Q: What does GGA-PBEsol give for the Σ7 (21-30) twin boundary in WC-type MoP (remark: not checked against measurements)?
A: The W_sep is 4.27 J/m2.

Q: What does rev-vdW-DF2 give for gaseous Ga2Cl4H2 (from the crystal with space group C2/c, 2 formula units per primitive cell)?
A: The dipole moment is 0.00 D, the lowest ω_harm is 6 1/cm and the ⟨Ga–Cl⟩ is 2.282 Å.

Q: What does transition-state theory on ωB97M-V//r2SCAN+rVV10 give for the reaction Mo(cht)(CO)3 → Mo(cht)(CO)2* + CO (Mo(cht)(CO)3 = tricarbonyl(cycloheptatriene)molybdenum) on amorphous SiO2 with 4.1 OH per nm² (1.45 nm² cell, gas at 10 Pa) (remark: r2SCAN+rVV10 missed its lab check on sticking probabilities; one patch of a glass that a learned potential made; the slab has a lower form)?
A: The Arrhenius activation energy of the surface reaction starting from the adsorbed state at 250 °C is 1.48 eV, the log10 of the surface reaction rate constant relative to the adsorbed state, k in s⁻¹, T = 250 °C is -0.2, the log10(k_rev/s⁻¹) at 250 °C is 9.4 and the log10 of the reactive sticking coefficient at 250 °C is -9.3.

Task: estimate the B2GP-PLYP-D3(BJ)//ωB97X-D3(BJ) result for the gas-phase dissociative ionization e⁻ + NbOBr → NbBr + O⁺ + 2 e⁻ (remark: not checked against measurements).
Answer: thermochemical threshold at 0 K 21.37 eV

Q: What does rev-vdW-DF2 give for the reaction BH3* → BH2* + H* on Ru(0001) precovered with 11.8 F per nm² (1.02 nm² cell) (remark: the barrier may be too high, as the path starts above the reactants' lowest state)?
A: The breaking B-H bond distance at the TS is 2.44 Å, the magnitude of the TS imaginary frequency with the slab atoms held fixed is 158 1/cm, the total net Bader charge of the adsorbed species in the TS geometry is -0.07 e and the change in forward activation energy on including zero-point energy is -0.11 eV.

Q: What does harmonic transition-state theory on r2SCAN+rVV10//rev-vdW-DF2 give for the decomposition of surface-bound SiH3N(CH3)2 to surface-bound N(CH3)2 and SiH3 on silicon-terminated C54-TiSi2(111) (remark: the same calculation in rev-vdW-DF2 missed its lab check on barriers; only an estimate, as no saddle converged)?
A: The log10 of the forward rate constant in s⁻¹ at 200 °C is 8.2, the log10 of the forward rate constant in s⁻¹ at 300 °C is 9.0, the log10 of the forward rate constant in s⁻¹ at 400 °C is 9.5, the log10 kb (s⁻¹ per site, unit coverages) at 300 °C is 8.6 and the log10 of the reactive sticking probability at 300 °C is -0.2.

Task: estimate the PBE0-D3(BJ)//ωB97X-D3(BJ) result for the gas-phase dissociative electron attachment e⁻ + WEtCl5 → WCl5 + C2H5⁻ (remark: not checked against measurements).
Answer: thermochemical threshold at 0 K 1.30 eV

Task: estimate the ωB97M-V/C-PCM//B3LYP-D4 result for the aqueous cleavage of the Si-O bond of Si(CH3)(OH)2-OH (a cluster model of a low-k organosilicate) by F⁻ (3 further explicit waters, etchant at 1 mol/L, associative path) (remark: this method missed its lab check; the change with temperature is unreliable).
Answer: log₁₀(k_TST/s⁻¹) per bond (80 °C, [etchant] = 1 M) 0.0